DFT results

Task: estimate the r2SCAN result for ordered SrCuSi0.75Ge1.25 (Cm) (remark: doubtful: this method may have relaxed the cell to another structure than the given one).
Answer: energy of mixing from SrCuSi2 and SrCuGe2 in the Cmcm structure 5.249 meV/atom